aqueous-phase reaction in which H2SO5 oxidizes the Si-H bond of a SiH(GeH3)2-H cluster used to model SiGe, +3 explicit H2O, [preassociated etchant] = 1 M, one-step oxidation by LC-ωPBE-D3(BJ)/SMD//B3LYP-D4 (remark: this method missed its lab check) → Gibbs energy of the reactant complex relative to the separated reactants (25 °C) 30.0 kJ/mol, Gibbs energy of the transition state relative to the separated reactants (Si-O forms, H-O forms, Si-H breaks, O-O breaks and H transfer, 25 °C) 152.2 kJ/mol, Gibbs energy of the product complex relative to the separated reactants (25 °C) -404.8 kJ/mol
cleavage of the Cd–S bond by aqueous OH⁻ in the Cd(OH)(H2O)2-SH cluster model of CdS, 1 M etchant, +3 explicit H2O, hydrolytic cleavage by ωB97M-V/SMD//B3LYP-D4 (remark: this method missed its lab check; includes the metal's uptake of water; the metal may hold too few waters) → Gibbs energy of the reactant complex relative to the separated reactants (25 °C) -16.5 kJ/mol, Gibbs energy of the transition state relative to the separated reactants (Cd-O forms and Cd-S breaks, 25 °C) 44.3 kJ/mol, Gibbs energy of the product complex relative to the separated reactants (25 °C) 38.2 kJ/mol
aqueous TaO(OH)2-OTaO(OH)2 + HF reaction (Ta–O cleavage, Ta2O5 cluster model), 6 additional explicit H₂O, etchant at 1 mol L⁻¹, path starting with binding of the new group at the metal center by PBE0-D3(BJ)/SMD//B3LYP-D4 (remark: this method missed its lab check; includes the metal's uptake of water; the metal may hold too few waters; forms with a further bridge, which can be much lower, were left out) → Gibbs energy of the reactant complex relative to the separated reactants (25 °C) -79.5 kJ/mol, Gibbs energy of the first transition state relative to the separated reactants (Ta-F forms and 2 H transfers, 25 °C) -52.9 kJ/mol, Gibbs energy of the first intermediate relative to the separated reactants (with the bond whole and a new group other than water on the metal, 25 °C) -112.2 kJ/mol, Gibbs energy of the second transition state relative to the separated reactants (H transfer, 25 °C) -71.1 kJ/mol, Gibbs energy of the second intermediate relative to the separated reactants (with the bond whole and a new group other than water on the metal, 25 °C) -89.6 kJ/mol, Gibbs energy of the third transition state relative to the separated reactants (Ta-O breaks, 25 °C) -55.1 kJ/mol
aqueous silicon–silicon bond oxidation in the Si(OH)3–SiH2OH cluster model of Si with peracetic acid as the oxidizer, microsolvated by 3 additional H2O, c(etchant) = 1 mol/L, oxidation in multiple steps by LC-ωPBE-D3(BJ)/SMD//B3LYP-D4 (remark: this method missed its lab check) → Gibbs energy of the reactant complex relative to the separated reactants (25 °C) 13.8 kJ/mol, Gibbs energy of the first transition state relative to the separated reactants (Si-O forms, 25 °C) 84.5 kJ/mol, Gibbs energy of the intermediate relative to the separated reactants (with the bond whole, 25 °C) 52.1 kJ/mol, Gibbs energy of the second transition state relative to the separated reactants (Si-O forms, Si-Si breaks and O-O breaks, 25 °C) 84.0 kJ/mol, Gibbs energy of the product complex relative to the separated reactants (25 °C) -565.2 kJ/mol
the aqueous cleavage of the W-O bond of WO2(OH)-OWO2OH (a cluster model of WO3) by acid hydrolysis with H3O⁺, 2 further explicit waters, etchant at 1 mol/L, hydrolysis by PBE0-D3(BJ)/SMD//B3LYP-D4 (remark: this method missed its lab check; includes the metal's uptake of water; the metal may hold too few waters; forms with a further bridge, which can be much lower, were left out) → Gibbs energy of the reactant complex relative to the separated reactants (25 °C) 4.9 kJ/mol, Gibbs energy of the product complex relative to the separated reactants (25 °C) 27.5 kJ/mol
aqueous-phase reaction of HF2⁻ with Si(SiH3)F2-SiH3 (Si cluster model) that breaks the Si-Si bond, microsolvated with 1 extra H2O, 1 mol·L⁻¹ etchant, associative (via adduct) by ωB97M-V/C-PCM//B3LYP-D4 (remark: this method missed its lab check; with so few waters the separated reactants lie too high, so the etchant seems too reactive) → Gibbs energy of the reactant complex relative to the separated reactants (25 °C) 23.7 kJ/mol, Gibbs energy of the first intermediate relative to the separated reactants (adduct, 25 °C) -4.7 kJ/mol, Gibbs energy of the second transition state relative to the separated reactants (Si-Si breaks, 25 °C) 49.6 kJ/mol, Gibbs energy of the second intermediate relative to the separated reactants (with the bond broken and a new group on the center, 25 °C) 45.6 kJ/mol, Gibbs energy of the product complex relative to the separated reactants (25 °C) -145.4 kJ/mol
Si–H bond-breaking reaction of Si(SiH3)3–H, a cluster model for Si, with F⁻(aq), 4 additional explicit water molecules, 1 M etchant, associative mechanism by ωB97M-V/SMD//B3LYP-D4 (remark: this method missed its lab check) → Gibbs energy of the reactant complex relative to the separated reactants (25 °C) 25.0 kJ/mol, Gibbs energy of the first transition state relative to the separated reactants (Si-F forms, 25 °C) 58.3 kJ/mol, Gibbs energy of the intermediate relative to the separated reactants (adduct, 25 °C) 52.4 kJ/mol, Gibbs energy of the second transition state relative to the separated reactants (Si-H breaks and H transfer, 25 °C) 121.4 kJ/mol, Gibbs energy of the product complex relative to the separated reactants (25 °C) 1.0 kJ/mol
HCl-assisted oxidation by H2O2 in water of the Si-Ge bond in a Si(GeH3)2(OH)-GeH3 cluster representing SiGe, stepwise oxidation mechanism, with 3 additional explicit waters, etchant as a preformed complex at 1 M by PBE0-D3(BJ)/SMD//B3LYP-D4 (remark: this method missed its lab check) → Gibbs energy of the reactant complex relative to the separated reactants (25 °C) 15.6 kJ/mol, Gibbs energy of the intermediate relative to the separated reactants (adduct, 25 °C) 61.5 kJ/mol, Gibbs energy of the product complex relative to the separated reactants (25 °C) -428.7 kJ/mol
HF2⁻-induced Si–H bond rupture in Si(SiH3)3-H (a molecular model of silicon) in aqueous media, 4 additional explicit water molecules, 1 M etchant, associative mechanism by LC-ωPBE-D3(BJ)/SMD//B3LYP-D4 (remark: this method missed its lab check) → Gibbs energy of the reactant complex relative to the separated reactants (25 °C) 32.6 kJ/mol, Gibbs energy of the first transition state relative to the separated reactants (Si-F forms and 2 H transfers, 25 °C) 75.0 kJ/mol, Gibbs energy of the intermediate relative to the separated reactants (adduct, 25 °C) 72.3 kJ/mol, Gibbs energy of the second transition state relative to the separated reactants (Si-H breaks and H transfer, 25 °C) 88.4 kJ/mol, Gibbs energy of the product complex relative to the separated reactants (25 °C) -19.2 kJ/mol
aqueous oxidation of the Si-H bond of Si-H on the dimer of a nine-atom cage cut from Si(100) and capped with H (a cluster model of silicon) by H2SO5, +3 explicit H2O, [preassociated etchant] = 1 M, one-step oxidation by PBE0-D3(BJ)/SMD//B3LYP-D4 (remark: this method missed its lab check) → Gibbs energy of the reactant complex relative to the separated reactants (25 °C) 25.3 kJ/mol, Gibbs energy of the transition state relative to the separated reactants (Si-O forms, H-O forms, Si-H breaks, O-O breaks and H transfer, 25 °C) 100.7 kJ/mol, Gibbs energy of the product complex relative to the separated reactants (25 °C) -391.6 kJ/mol
the aqueous cleavage of the Si-N bond of Si(CH3)2(NH2)-NHSiH3 (a cluster model of SiCN) by F⁻ with NH4⁺, 3 further explicit waters, etchant at 1 mol/L, its parts already together, associative path by ωB97M-V/SMD//B3LYP-D4 (remark: this method missed its lab check) → Gibbs energy of the reactant complex relative to the separated reactants (25 °C) 18.8 kJ/mol, Gibbs energy of the first transition state relative to the separated reactants (Si-F forms and H transfer, 25 °C) 66.5 kJ/mol, Gibbs energy of the intermediate relative to the separated reactants (adduct, 25 °C) 36.1 kJ/mol, Gibbs energy of the product complex relative to the separated reactants (25 °C) -24.3 kJ/mol
cleavage of the Si–O bond by aqueous OH⁻ in the SiF3-OSi(OH)3 cluster model of SiO2, no added explicit water, 1 mol L⁻¹ etchant, associative reaction path by DLPNO-CCSD(T)/CBS//B3LYP-D4 plus ωB97M-V/SMD solvation (remark: this method missed its lab check; with so few waters the separated reactants lie too high, so the etchant seems too reactive) → Gibbs energy of the reactant complex relative to the separated reactants (25 °C) -63.4 kJ/mol, Gibbs energy of the first transition state relative to the separated reactants (Si-O forms and H transfer, 25 °C) -54.2 kJ/mol, Gibbs energy of the intermediate relative to the separated reactants (adduct, 25 °C) -128.5 kJ/mol, Gibbs energy of the second transition state relative to the separated reactants (Si-O breaks and H transfer, 25 °C) -43.6 kJ/mol, Gibbs energy of the product complex relative to the separated reactants (25 °C) -90.6 kJ/mol
the aqueous cleavage of the Zn-O bond of Zn(OH)(H2O)2-OIn(OH)2(H2O) (a cluster model of an oxide of In, Ga, Zn or Sn, such as IGZO or ITO) by H2O2 (keeping its O-O bond), 3 further explicit waters, etchant at 1 mol/L, a path on which the metal first binds the new group by ωB97M-V/SMD//B3LYP-D4 (remark: this method missed its lab check; includes the metal's uptake of water; the metal may hold too few waters; forms with a further bridge, which can be much lower, were left out) → Gibbs energy of the reactant complex relative to the separated reactants (25 °C) -15.1 kJ/mol, Gibbs energy of the first transition state relative to the separated reactants (Zn-O forms, 25 °C) -0.3 kJ/mol, Gibbs energy of the first intermediate relative to the separated reactants (with the bond whole and a new group other than water on the metal, 25 °C) -9.8 kJ/mol, Gibbs energy of the second transition state relative to the separated reactants (H transfer, 25 °C) -4.7 kJ/mol, Gibbs energy of the second intermediate relative to the separated reactants (with the bond whole and a new group other than water on the metal, 25 °C) -7.1 kJ/mol, Gibbs energy of the third transition state relative to the separated reactants (Zn-O breaks, 25 °C) 18.6 kJ/mol
the aqueous cleavage of the Sn-O bond of Sn(OH)3-OSn(OH)3 (a cluster model of SnO2) by water, 6 further explicit waters, in pure water, hydrolysis by ωB97M-V/SMD//B3LYP-D4 (remark: this method missed its lab check; a structure keeps a stray imaginary mode; includes the metal's uptake of water; the metal may hold too few waters; forms with a further bridge, which can be much lower, were left out) → Gibbs energy of the reactant complex relative to the separated reactants (25 °C) -119.7 kJ/mol
cleavage of the Zr–O bond by aqueous OH⁻ in the Zr(OH)3-OZr(OH)3 cluster model of ZrO2, 1 M etchant, +3 explicit H2O, hydrolytic cleavage by PBE0-D3(BJ)/SMD//B3LYP-D4 (remark: this method missed its lab check; includes the metal's uptake of water; the metal may hold too few waters; forms with a further bridge, which can be much lower, were left out) → Gibbs energy of the reactant complex relative to the separated reactants (25 °C) -83.9 kJ/mol, Gibbs energy of the transition state relative to the separated reactants (Zr-O breaks, 25 °C) -43.0 kJ/mol
the aqueous cleavage of the Ge-Ge bond of Ge(GeH3)(OH)2-GeH3 (a cluster model of germanium) by OH⁻, 1 further explicit water, etchant at 1 mol/L, associative path by PBE0-D3(BJ)/SMD//B3LYP-D4 (remark: this method missed its lab check; with so few waters the separated reactants lie too high, so the etchant seems too reactive) → Gibbs energy of the reactant complex relative to the separated reactants (25 °C) -13.9 kJ/mol, Gibbs energy of the first transition state relative to the separated reactants (Ge-O forms and H transfer, 25 °C) 16.7 kJ/mol, Gibbs energy of the first intermediate relative to the separated reactants (adduct, 25 °C) 11.6 kJ/mol, Gibbs energy of the second transition state relative to the separated reactants (Ge-Ge breaks, 25 °C) 30.0 kJ/mol, Gibbs energy of the second intermediate relative to the separated reactants (with the bond broken and a new group on the center, 25 °C) 22.0 kJ/mol, Gibbs energy of the third transition state relative to the separated reactants (H transfer, 25 °C) 46.8 kJ/mol